DFT results

Task: estimate the r²SCAN ΔSCF on r²SCAN+rVV10 geometries result for a surface Hf atom (bonded to 6 O, and to O of the adsorbate; 3.3 Å below the adsorbate-free surface's top heavy atom) beside intact adsorbed tBuOH on non-crystalline HfO2 carrying 6.7 OH per nm² of surface (coverage 0.84 per nm²) (remark: its lab check passed, but had no case like this; one small patch, and a learned potential made the glass; less sure for a transition metal in a compound).
Answer: hafnium 4f7/2 core-electron binding energy shift (ΔCEBE) from the same level in the substrate 0.29 eV, Hf 4f7/2 core-level shift excluding final-state screening, relative to the same line of the substrate 0.20 eV and final-state term of ΔEB(Hf 4f7/2) relative to the substrate peak 0.09 eV